Density: calculated and measured

### brucite (Mg(OH)2) (P-3m1)
| source | value | notes |
|---|---|---|
| DFT-PBE | 2.27 g/cm³ | calculated |
| lab | 2360 kg/m³, or 2.36 g/cm³ | brucite, 288 K |

### NaH2PO4 (P21/c)
| source | value | notes |
|---|---|---|
| DFT-r2SCAN | 2.4 g/cm³ | calculated |
| lab | 2.36 g/cm³ | - |

### NaMnAs (P4/nmm)
| source | value | notes |
|---|---|---|
| DFT-PBEsol | 4.448 g/cm³ | calculated |
| DFT-r2SCAN | 4.13 g/cm³ | calculated |
| DFT-HSE06 | 3.96 g/cm³ | calculated |
| r2SCAN+rVV10 | 4.2 g/cm³ | calculated |
| r2SCANh | 4.04 g/cm³ | calculated |
| DFT-PBE | 4.23 g/cm³ | calculated |
| lab | 4.09 g/cm³ | Cu2Sb type, measured density |

### B1 BaSe
| source | value | notes |
|---|---|---|
| DFT-r2SCAN | 4.89 g/cm³ | calculated |
| DFT-HSE06 | 4.91 g/cm³ | calculated |
| DFT-PBE | 4.868 g/cm³ | calculated |
| r2SCAN+rVV10 | 4.98 g/cm³ | calculated |
| derived from the RPA on the volume (on r2SCAN's orbitals) | 4.987 g/cm³ | calculated |
| r2SCANh | 4.9 g/cm³ | calculated |
| DFT (LDA) | 5.192 g/cm³ | calculated |
| DFT-PBEsol | 5.094 g/cm³ | calculated |
| lab | 5.02 g/cm³ | B1 |
| lab | 4.937 g/cm³ | - |

### CdPdF6 (R-3)
| source | value | notes |
|---|---|---|
| DFT-r2SCAN | 5.114 g/cm³ | calculated |
| DFT-PBEsol | 5.072 g/cm³ | calculated |
| r2SCAN+rVV10 | 5.3 g/cm³ | calculated |
| lab | 5.16 g/cm³ | LiSbF6 type, X-ray |
| lab | 5.07 g/cm³ | LiSbF6 type, direct density measurement |

### orthorhombic KSCN
| source | value | notes |
|---|---|---|
| DFT-PBEsol | 1.968 g/cm³ | calculated |
| r2SCAN+rVV10 | 2 g/cm³ | calculated |
| DFT-r2SCAN | 1.92 g/cm³ | calculated |
| DFT-HSE06 | 1.84 g/cm³ | calculated |
| lab | 1.886 g/cm³ | orthorhombic, 287 K |
| lab | 1.88 g/cm³ | 298 K |
| lab | 1.89 g/cm³ | orthorhombic |

### UOSe (P4/nmm)
| source | value | notes |
|---|---|---|
| DFT-r2SCAN | 10.22 g/cm³ | calculated |
| DFT-PBEsol | 10.94 g/cm³ | calculated |
| r2SCAN+rVV10 | 10.36 g/cm³ | calculated |
| lab | 10.4 g/cm³ | tetragonal |

### RhSi (Pm-3m)
| source | value | notes |
|---|---|---|
| DFT-r2SCAN | 8.46 g/cm³ | calculated |
| DFT-PBEsol | 8.5 g/cm³ | calculated |
| lab | 8.4 g/cm³ | B2, X-ray density |

### diaspore (AlO(OH)) (Pnma)
| source | value | notes |
|---|---|---|
| DFT-PBE | 3.28 g/cm³ | calculated |
| DFT-r2SCAN | 3.38 g/cm³ | calculated |
| DFT-PBEsol | 3.409 g/cm³ | calculated |
| PBE+D3(BJ) | 3.375 g/cm³ | calculated |
| r2SCAN+D4 | 3.42 g/cm³ | calculated |
| r2SCAN+rVV10 | 3.41 g/cm³ | calculated |
| lab | 3.4 g/cm³ | diaspore |

### SmAlO3 (Pnma)
| source | value | notes |
|---|---|---|
| PBE0 | 7.18 g/cm³ | calculated |
| DFT-HSE06 | 7.18 g/cm³ | calculated |
| DFT-PBE | 6.96 g/cm³ | calculated |
| r2SCAN+rVV10 | 7.22 g/cm³ | calculated |
| DFT-r2SCAN | 7.17 g/cm³ | calculated |
| lab | 7.161 g/cm³ | perovskite, from unit-cell volume |

### KNO3 phase IV
| source | value | notes |
|---|---|---|
| DFT-r2SCAN | 2.4 g/cm³ | calculated |
| r2SCAN+rVV10 | 2.26 g/cm³ | calculated |
| DFT (LDA) | 2.422 g/cm³ | calculated |
| lab | 2.11 g/cm³ | saltpeter, 283.8 K |
| lab | 2.109 g/cm³ | orthorhombic, 289 K |

### K2Mg(SO4)2·6H2O (P21/c)
| source | value | notes |
|---|---|---|
| DFT-r2SCAN | 2.06 g/cm³ | calculated |
| lab | 2.03 g/cm³ | picromerite |

### U6Co (I4/mcm)
| source | value | notes |
|---|---|---|
| DFT-r2SCAN | 18.32 g/cm³ | calculated |
| lab | 17.7 g/cm³ | - |

### cubic perovskite BaPbO3
| source | value | notes |
|---|---|---|
| r2SCAN+rVV10 | 8.34 g/cm³ | calculated |
| DFT (LDA) | 8.474 g/cm³ | calculated |
| DFT-r2SCAN | 8.24 g/cm³ | calculated |
| DFT-PBEsol | 8.241 g/cm³ | calculated |
| DFT-PBE | 7.924 g/cm³ | calculated |
| lab | 8.3 g/cm³ | perovskite |

### siderotil (FeSO4·5H2O)
| source | value | notes |
|---|---|---|
| r2SCAN+rVV10 | 2.28 g/cm³ | calculated |
| lab | 2.2 g/cm³ | triclinic |
| lab | 2.212 g/cm³ | siderotil, calculated from X-ray cell, X-ray density |
| lab | 2.15 g/cm³ | siderotil |

### shortite Na2Ca2(CO3)3
| source | value | notes |
|---|---|---|
| r2SCAN+rVV10 | 2.69 g/cm³ | calculated |
| DFT-PBE | 2.53 g/cm³ | calculated |
| DFT-HSE06 | 2.6 g/cm³ | calculated |
| PBE0 | 2.61 g/cm³ | calculated |
| DFT-r2SCAN | 2.64 g/cm³ | calculated |
| lab | 2.61 g/cm³ | shortite, X-ray |